Simulation summary

| compound | system | method | remark | shortest Si-Br bond distance [Å] | longest Si-Br bond distance [Å] | length of the Si-O bond to the substrate [Å] | z − z(top heavy atom of the adsorbate-free surface) [Å] |
|---|---|---|---|---|---|---|---|
| O-precovered Ru(0001) (0.25 ML, hcp sites, 2×2) | Si atom (bonded to 4 Br, and to O of the surface) of intact adsorbed SiBr4, adsorbate coverage of 0.99 per nm² | r²SCAN+rVV10 | at best metastable, as a reacted form is lower | 2.24 | 2.43 | 1.67 | 1.7 |